DFT results

RuNb5 (C2/m), substitutional tantalum on the niobium site (site 1 of 3), 1 of 20 replaced by optB88-vdW → electronic density of states near the Fermi level (within about 0.4 eV) 0.804 states/eV per atom